Computed values

1. 4H-silicon carbide, pair made of a hydrogen interstitial defect and vanadium incorporated on the silicon sublattice, 4H polytype, charge -1, nearly C3v symmetry: PBEsol at r2SCAN's lattice d(H–V) at the defect 1.680 angstrom